DFT results

- aqueous Si–N bond cleavage by F⁻ at a Si(NH₂)-NH corner site of the Si₄(NH)₆ cage model of silicon nitride (other corners H-terminated), 3 additional explicit H₂O, etchant at 1 mol L⁻¹, associative reaction path: LC-ωPBE-D3(BJ)/SMD//B3LYP-D4 (remark: this method missed its lab check; in ωB97M-V/SMD it lies below a neighboring minimum, so is no barrier from that side) ΔG(TS3, Si–N cleavage) vs. separated reactants at 25 °C 46.5 kJ mol⁻¹
- breaking of the Ga-As bond in a cluster model of GaAs, Ga(OH)₂(H₂O)-AsH₂, on reaction with H₃PO₄ in the aqueous phase, 6 extra explicit H2O, [etchant] = 1 M, incoming ligand coordinates to the metal first: ωB97M-V/SMD//B3LYP-D4 (remark: this method missed its lab check; in ωB97M-V/SMD it lies below a neighboring minimum, so is no barrier from that side; the vibrations don't confirm a saddle; includes the metal's uptake of water; the metal may hold too few waters) ΔG(TS3, Ga–As cleavage) vs. separated reactants at 25 °C -22.1 kJ mol⁻¹
- breaking of the Ga-P bond in a cluster model of GaP, Ga(OH)₂(H₂O)-PH₂, on reaction with HF in the aqueous phase, 2 extra explicit H2O, [etchant] = 1 M, incoming ligand coordinates to the metal first: LC-ωPBE-D3(BJ)/SMD//B3LYP-D4 (remark: this method missed its lab check; in ωB97M-V/SMD it lies below a neighboring minimum, so is no barrier from that side; includes the metal's uptake of water; the metal may hold too few waters) ΔG(TS3, Ga–P cleavage) vs. separated reactants at 25 °C -13.5 kJ mol⁻¹
- the aqueous cleavage of the Ge-Ge bond of GeH2(OH)-GeH3 (a cluster model of germanium) by HF, 3 further explicit waters, etchant at 1 mol/L, associative path: r2SCAN-D4/SMD//B3LYP-D4 (remark: this method missed its lab check; in ωB97M-V/SMD it lies below a neighboring minimum, so is no barrier from that side) free energy of the third transition state (2 hydrogen transfers) relative to the isolated reactants at 25 °C 124.5 kJ mol⁻¹
- the aqueous cleavage of the Ge-O bond of Ge(OH)2F-OGe(OH)3 (a cluster model of GeO2) by HF2⁻, 3 further explicit waters, etchant at 1 mol/L, associative path: PBE0-D3(BJ)/SMD//B3LYP-D4 (remark: this method missed its lab check; in ωB97M-V/SMD it lies below a neighboring minimum, so is no barrier from that side) free energy of the third activated complex (H transfer) relative to the sum of the individual reactant free energies at 25 °C -9.7 kJ mol⁻¹
- breaking of the Si-O bond in a cluster model of SiO₂, SiF₃-OSi(OH)₃, on reaction with HF₂⁻ in the aqueous phase, 3 additional explicit H₂O, etchant at 1 mol L⁻¹, associative reaction path: PBE0-D3(BJ)/SMD//B3LYP-D4 (remark: this method missed its lab check; in ωB97M-V/SMD it lies below a neighboring minimum, so is no barrier from that side) free energy of the third activated complex (H transfer) relative to the sum of the individual reactant free energies at 25 °C -35.8 kJ mol⁻¹
- neutral aqueous hydrolysis of Si(OSiH₃)₂F–OSiH₃ (a cluster mimicking SiO₂) at the Si–O bond, associative reaction in pure water with 3 more waters included explicitly: ωB97M-V/C-PCM//B3LYP-D4 (remark: this method missed its lab check; in ωB97M-V/SMD it lies below a neighboring minimum, so is no barrier from that side) free energy of the third activated complex (H transfer) relative to the sum of the individual reactant free energies at 25 °C 60.2 kJ mol⁻¹
- the aqueous cleavage of the Zr-N bond of Zr(OH)3-NHZr(OH)3 (a cluster model of the oxidised surface of a nitride of Zr) by H2O2 (keeping its O-O bond), 3 further explicit waters, etchant at 1 mol/L, a path on which the metal first binds the new group: PBE0-D3(BJ)/SMD//B3LYP-D4 (remark: this method missed its lab check; in ωB97M-V/SMD it lies below a neighboring minimum, so is no barrier from that side; includes the metal's uptake of water; the metal may hold too few waters; forms with a further bridge, which can be much lower, were left out) ΔG‡ of TS3 for Zr–O formation with H transfer at 25 °C, measured from the separated reactants -141.7 kJ mol⁻¹